Computed values

r2SCAN shifted to the HSE06 gap gives monoclinic KBiTe2O8 in C2/c, monoclinic a n(0) of 2.03, an optical dielectric constant of 4.12, an index of refraction at 589 nm of 2.10, a long-wavelength birefringence of 0.068, a birefringence at 589 nm of 0.083 and a V-number of 19.

r2SCAN shifted to the HSE06 gap predicts that filled skutterudite ThRu4P12 has a n(0) of 4.08, an optical dielectric constant of 16.7, an index of refraction at 589 nm of 5.34, a direct optical absorption onset E_onset at 1 μm⁻¹ of 1.73 eV, a calculated absorption edge offset above Eg of 1.35 eV and a direct optical absorption onset E_onset at 10 μm⁻¹ of 2.07 eV.

r2SCAN+rVV10 shifted to the HSE06 gap predicts that C6H16Cu2N2O12 in P-1 has a n(0) of 1.62, an optical dielectric constant of 2.64, an index of refraction at 589 nm of 1.65, a long-wavelength birefringence of 0.296, a birefringence at 589 nm of 0.332 and a V-number of 33.

r2SCAN shifted to the HSE06 gap gives Cu(SO2)2(PF6)2 in Fdd2 a n(0) of 1.47, an optical dielectric constant of 2.17, an index of refraction at 589 nm of 1.48, a long-wavelength birefringence of 0.052, a birefringence at 589 nm of 0.056 and a V-number of 52.

r2SCAN+rVV10 shifted to the HSE06 gap predicts that triclinic Ni2P2Se3S3 in P1, triclinic has a n(0) of 2.80, an optical dielectric constant of 7.85, an index of refraction at 589 nm of 3.13, a long-wavelength birefringence of 0.577, a birefringence at 589 nm of 0.826 and a direct optical absorption onset E_onset at 1 μm⁻¹ of 2.69 eV.

r2SCAN+U+rVV10 shifted to the HSE06 gap predicts that orthorhombic Co2Br3Cl in Pmm2, orthorhombic has a n(0) of 1.87, an optical dielectric constant of 3.51, an index of refraction at 589 nm of 1.92, a long-wavelength birefringence of 0.032, a birefringence at 589 nm of 0.043 and a V-number of 25.

r2SCAN+rVV10 shifted to the HSE06 gap gives trigonal RbHoMgBr6 in P-31c, trigonal a n(0) of 1.74, an optical dielectric constant of 3.02, an index of refraction at 589 nm of 1.77, a long-wavelength birefringence of 0.016, a birefringence at 589 nm of 0.018 and a V-number of 33.

r2SCAN shifted to the HSE06 gap gives KTaN2 in I-42d a n(0) of 2.23, an optical dielectric constant of 4.98, an index of refraction at 589 nm of 2.35, a long-wavelength birefringence of 0.020, a birefringence at 589 nm of 0.029 and a V-number of 14.

r2SCAN shifted to the HSE06 gap predicts that orthorhombic Pr2NpO6 in Pnnm, orthorhombic has a n(0) of 1.89, an optical dielectric constant of 3.58, an index of refraction at 589 nm of 1.93, a long-wavelength birefringence of 0.097, a birefringence at 589 nm of 0.102 and a V-number of 36.

r2SCAN shifted to the HSE06 gap gives trigonal CeThN3H in P3m1, trigonal a n(0) of 2.79, an optical dielectric constant of 7.78, an index of refraction at 589 nm of 3.17, a long-wavelength birefringence of 0.080, a birefringence at 589 nm of 0.166 and a direct optical absorption onset E_onset at 1 μm⁻¹ of 2.42 eV.

r2SCAN shifted to the HSE06 gap predicts that rhombohedral Pa2O4S in R-3m, rhombohedral has a n(0) of 2.82, an optical dielectric constant of 7.94, an index of refraction at 589 nm of 3.17, a long-wavelength birefringence of 0.024, a birefringence at 589 nm of 0.018 and a direct optical absorption onset E_onset at 1 μm⁻¹ of 2.56 eV.

r2SCAN shifted to the HSE06 gap + spin-orbit coupling predicts that rhombohedral Li4Y3BiS8 in R-3m, rhombohedral has a n(0) of 2.49, an optical dielectric constant of 6.20, an index of refraction at 589 nm of 2.67, a long-wavelength birefringence of 0.116, a birefringence at 589 nm of 0.151 and a V-number of 9.9.

r2SCAN+rVV10 shifted to the HSE06 gap predicts that rhombohedral SmH2I in R-3m, rhombohedral has a n(0) of 2.41, an optical dielectric constant of 5.80, an index of refraction at 589 nm of 2.61, a long-wavelength birefringence of 0.088, a birefringence at 589 nm of 0.191 and a direct optical absorption onset E_onset at 1 μm⁻¹ of 2.64 eV.

r2SCAN+rVV10 shifted to the HSE06 gap gives tetragonal KMg4Sb3 in P4/mmm, tetragonal a n(0) of 2.93, an optical dielectric constant of 8.61, an index of refraction at 589 nm of 3.46, a long-wavelength birefringence of 0.079, a birefringence at 589 nm of 0.242 and a direct optical absorption onset E_onset at 1 μm⁻¹ of 1.82 eV.

r2SCAN+rVV10 shifted to the HSE06 gap predicts that triclinic AgIBr in P-1, triclinic has a n(0) of 2.66, an optical dielectric constant of 7.10, an index of refraction at 589 nm of 2.86, a long-wavelength birefringence of 1.513, a birefringence at 589 nm of 1.779 and a direct optical absorption onset E_onset at 1 μm⁻¹ of 1.77 eV.

r2SCAN+rVV10 shifted to the HSE06 gap predicts that KPbInBr6 in P-31c has a n(0) of 1.92, an optical dielectric constant of 3.68, an index of refraction at 589 nm of 1.98, a long-wavelength birefringence of 0.047, a birefringence at 589 nm of 0.053 and a V-number of 20.

r2SCAN shifted to the HSE06 gap gives tetragonal YCuS2 in P-42_1m, tetragonal a n(0) of 2.58, an optical dielectric constant of 6.68, an index of refraction at 589 nm of 2.81, a long-wavelength birefringence of 0.147, a birefringence at 589 nm of 0.184 and a direct optical absorption onset E_onset at 1 μm⁻¹ of 2.57 eV.

r2SCAN+rVV10 shifted to the HSE06 gap predicts that NaAg5Br6 in C2/m has a n(0) of 2.14, an optical dielectric constant of 4.58, an index of refraction at 589 nm of 2.22, a long-wavelength birefringence of 0.003, a birefringence at 589 nm of 0.004 and a direct optical absorption onset E_onset at 1 μm⁻¹ of 3.92 eV.

r2SCAN+U shifted to the HSE06 gap predicts that monoclinic LaBi3Cr4O12 in Pm, monoclinic has a n(0) of 2.45, an optical dielectric constant of 6.01, an index of refraction at 589 nm of 2.55, a long-wavelength birefringence of 0.024, a birefringence at 589 nm of 0.026 and a V-number of 20.

r2SCAN shifted to the HSE06 gap predicts that tetragonal Sr2AgCuS2F2 in P-4m2, tetragonal has a n(0) of 2.19, an optical dielectric constant of 4.78, an index of refraction at 589 nm of 2.30, a long-wavelength birefringence of 0.054, a birefringence at 589 nm of 0.090 and a direct optical absorption onset E_onset at 1 μm⁻¹ of 2.52 eV.

r2SCAN+rVV10 shifted to the HSE06 gap gives orthorhombic Cs2Na3Cl5 in Immm, orthorhombic a n(0) of 1.57, an optical dielectric constant of 2.47, an index of refraction at 589 nm of 1.59, a long-wavelength birefringence of 0.006, a birefringence at 589 nm of 0.007 and a V-number of 49.

r2SCAN+rVV10 shifted to the HSE06 gap predicts that triclinic C21H15NS2 in P-1, triclinic has a n(0) of 2.00, an optical dielectric constant of 4.00, an index of refraction at 589 nm of 2.18, a long-wavelength birefringence of 0.541, a birefringence at 589 nm of 0.835 and a direct optical absorption onset E_onset at 1 μm⁻¹ of 2.81 eV.

r2SCAN shifted to the HSE06 gap gives trigonal CsRu(PO4)2 in P-3, trigonal a n(0) of 2.05, an optical dielectric constant of 4.20, an index of refraction at 589 nm of 2.41, a long-wavelength birefringence of 0.050, a birefringence at 589 nm of 0.289 and a direct optical absorption onset E_onset at 1 μm⁻¹ of 2.18 eV.

r2SCAN shifted to the HSE06 gap predicts that orthorhombic KN5 in Pnma, orthorhombic has a n(0) of 1.58, an optical dielectric constant of 2.51, an index of refraction at 589 nm of 1.60, a long-wavelength birefringence of 0.178, a birefringence at 589 nm of 0.186 and a V-number of 54.

r2SCAN+U shifted to the HSE06 gap predicts that trigonal Ba3NiGe2O8 in P-3m1, trigonal has a n(0) of 1.86, an optical dielectric constant of 3.46, an index of refraction at 589 nm of 1.89, a long-wavelength birefringence of 0.049, a birefringence at 589 nm of 0.052 and a V-number of 45.

r2SCAN shifted to the HSE06 gap + spin-orbit coupling gives orthorhombic SrBi2S4 in Cmcm, orthorhombic a n(0) of 3.43, an optical dielectric constant of 11.8, an index of refraction at 589 nm of 4.10, a long-wavelength birefringence of 0.303, a birefringence at 589 nm of 0.390 and a direct optical absorption onset E_onset at 1 μm⁻¹ of 1.00 eV.

r2SCAN shifted to the HSE06 gap predicts that TlYP2S6 in P21 has a n(0) of 2.43, an optical dielectric constant of 5.89, an index of refraction at 589 nm of 2.56, a long-wavelength birefringence of 0.083, a birefringence at 589 nm of 0.089 and a V-number of 14.

r2SCAN+rVV10 shifted to the HSE06 gap gives monoclinic C6H5Cl2NO in P2_1/c, monoclinic a n(0) of 1.81, an optical dielectric constant of 3.29, an index of refraction at 589 nm of 1.87, a long-wavelength birefringence of 0.224, a birefringence at 589 nm of 0.254 and a V-number of 17.

r2SCAN shifted to the HSE06 gap gives CdVSbO6 in P-31c a n(0) of 2.30, an optical dielectric constant of 5.30, an index of refraction at 589 nm of 2.46, a long-wavelength birefringence of 0.151, a birefringence at 589 nm of 0.165 and a V-number of 9.6.

r2SCAN shifted to the HSE06 gap predicts that rhombohedral NiSc7Cl12 in R-3, rhombohedral has a n(0) of 2.61, an optical dielectric constant of 6.81, an index of refraction at 589 nm of 2.28, a long-wavelength birefringence of 0.218, a birefringence at 589 nm of 0.814 and a direct optical absorption onset E_onset at 1 μm⁻¹ of 1.08 eV.

r2SCAN+rVV10 shifted to the HSE06 gap predicts that triclinic C3H13Cl2N3OPt in P-1, triclinic has a n(0) of 1.74, an optical dielectric constant of 3.02, an index of refraction at 589 nm of 1.77, a long-wavelength birefringence of 0.112, a birefringence at 589 nm of 0.115 and a V-number of 36.

r2SCAN+U shifted to the HSE06 gap predicts that monoclinic Ca2Co(BO3)2 in C2/m, monoclinic has a n(0) of 1.78, an optical dielectric constant of 3.16, an index of refraction at 589 nm of 1.80, a long-wavelength birefringence of 0.075, a birefringence at 589 nm of 0.080 and a V-number of 53.